splitting of chemisorbed SiH2CH3 into adsorbed SiHCH3 and a hydrogen adatom on Si-terminated Mo3Si(110) / r2SCAN+rVV10//rev-vdW-DF2 (remark: not checked against measurements) / ΔE_rxn (species adsorbed separately) 0.15 eV
alpha-Al2O3 (R-3c), C on Al's site next to interstitial O, charge -3 / r2SCAN meta-GGA / atoms-in-molecules (AIM) charge of one aluminum atom 2.6 Å from the defect's center 2.52 e / atoms-in-molecules (AIM) charge of one oxygen atom 2.7 Å from the defect's center -1.67 e / atoms-in-molecules (AIM) charge of one oxygen atom 2.8 Å from the defect's center -1.67 e / atoms-in-molecules (AIM) charge of one aluminum atom 2.9 Å from the defect's center 2.51 e / atoms-in-molecules (AIM) charge of one oxygen atom 3.0 Å from the defect's center -1.64 e / atoms-in-molecules (AIM) charge of one aluminum atom 3.0 Å from the defect's center 2.50 e
vacancy-compensated Y-doped ZrO2 in the antipolar Pbca structure, 6.25% Y on cation sites, 1.56% V_O on O sites, polar-phase (001) in-plane lattice, ε∥ = +2%, this phase in its lowest-energy epitaxial orientation, single quasirandom Zr30Y2O63 supercell / r2SCAN+rVV10 / mean Bader net atomic charge on yttrium 2.24 e / mean Bader net atomic charge on zirconium 2.69 e / mean Bader net atomic charge on oxygen -1.35 e
α-cristobalite SiO2(101) with 4.9 single silanols per nm², reaction Hf-O-H* + Hf(NMe2)4 → Hf-O-Hf(NMe2)3* + HNMe2 (next cycle's ligand exchange; following O-H* + HfCl4 → O-HfCl3* + HCl and then O-HfCl3* + H2O → O-HfCl2(OH)* + HCl and then O-HfCl2(OH)* + H2O → O-HfCl(OH)2* + HCl and then O-HfCl(OH)2* + H2O → O-Hf(OH)3* + HCl; the grafted Hf is bonded to one O and one OH of the surface), 1.63 nm² cell / RPBE//r2SCAN+rVV10 (remark: not checked against measurements; other bonds change too) / energy of the separated products relative to the separated reactants -0.49 eV / E(adsorbed products) − E(separated reactants), before desorption -0.85 eV / product desorption energy 0.36 eV
underdense amorphous InGaZnO4 of density 5.53 g/cm³, O atom (bonded to 3 In and 1 Zn; 3.14 Å from the defect) at an O vacancy holding two H (charge +2; as one H on metal and a hydroxyl; the missing O was bonded to 1 In and 2 Ga; nearest metals Ga at 1.7 Å, In at 2.2 Å, Ga at 2.5 Å, Zn at 3.0 Å and Ga at 3.5 Å) / LAK on r2SCAN geometries (remark: such values missed their lab check; a learned potential made the glass) / ¹⁷O NMR quadrupolar coupling parameter C_Q 1.46 MHz
hexagonal ZnO (P63mc) in which H substitutes for 2.08% of the O (dopant concentration 8.8×10²⁰ cm⁻³), regular array of uncharged dopant atoms, r2SCAN-optimized cell of the undoped host, site point group 3m, spin-orbit effects omitted / LAK on r2SCAN geometries (remark: the same calculation in HSE06 missed its lab check; another form is close in energy, and other methods may prefer it) / calculated Eg(doped) − Eg(undoped), taken between host-like band edges 0.168 eV
Mo (Im-3m), one bromine atom captured by a single vacancy, bromine with 14 Mo in its first coordination shell / r2SCAN meta-GGA / ħω_min of the three Br normal modes (frozen host) 11 meV / Br vibrational energy ħω (middle of three modes, frozen host lattice) 11 meV / highest of the three localised-mode energies of bromine (frozen host) 11 meV
N in place of one Ru atom 2.1 Å below the Al/Ru-terminated RuAl(110) surface, N relaxes off the site / RPBE on rescaled rev-vdW-DF2 geometries (remark: the same calculation in rev-vdW-DF2 missed its lab check on pure metals) / formation energy of substitutional N at the Ru site relative to NH3(g) − 3/2 H2(g) and Ru(s) 2.60 eV / segregation energy relative to the equivalent site 4.2 Å below the surface (negative if this site is favored) -0.51 eV
V_O in a-In-Ga-O (In:Ga = 2:1), 180-atom supercell, sample 4 / DD-PBE0 (remark: a learned potential made the glass; not checked against measurements) / trap depth below EC of the (+2/0) level, with the energetically preferred site taken for each charge -0.30 eV
aqueous half-reaction [MoOF3(OH)(H2O)]⁻ + H⁺ + e⁻ ⇌ [MoF3(OH)2(H2O)]⁻ / ωB97M-V/SMD//B3LYP-D4 with no outer waters (remark: this method missed its lab check; the method's mean absolute error on like measurements is 0.49 V) / standard reduction potential vs. SHE -0.34 V
otherwise clean Si(001)-2×1, reaction SnH2* → SnH* + H* (decomposition of an adsorbed fragment; the group's H moves to a surface Si atom that is bonded to its site) bridging neighbouring atoms of two dimers in one row (Si and Si), 2.36 nm² cell / r2SCAN+rVV10 / d(H–Si) at the TS (bond formed) 2.28 Å / TS bond length of the Sn–H bond that is cleaved 1.83 Å / lower bound on the imaginary frequency of the transition state 327 1/cm
Cu2O(100) with 5.6 bridging OH per 100 Å² (model for the native oxide on copper), tetrakis(dimethylamido)hafnium adsorbed on a full inhibitor layer of butylphosphonic acid (bound by BuPO3H2 + OH* → PC4H10O3* + H2O; 5.6 per nm²), simulation cell cross-section 1.43 nm² / rev-vdW-DF2//r2SCAN+rVV10 (remark: not checked against measurements) / E_ads of the molecule (negative = bound) -0.49 eV